Calculated properties

1. cubic K2ReCl6, +3% uniaxial strain along [001]: r²SCAN (remark: not the ground state) magnetic moment 0.3 μ_B/atom
2. rhombohedral barium bismuth fluoride BaBiF6 (R-3m), at 8 GPa: GGA-PBEsol atomic volume 14 Å^3/atom
3. W2TiS2Se4 (P3m1), -2.4% uniaxial strain along [11-20]: r2SCAN+D3(BJ) lattice constant a 3.303 Å, lattice constant c 19.58 Å, mass density 7.252 g/cm³, average nearest-neighbour interatomic distance 2.485 Å, shortest center-to-vertex distance in the S coordination polyhedron 2.415 Å, longest S–neighbour distance in the first coordination sphere 2.429 Å
4. monoclinic silver gold aluminum antimonide Ag7AuAl2Sb (Cm): MACE-MPA-0 (machine-learned potential) atomic volume 18 Å^3/atom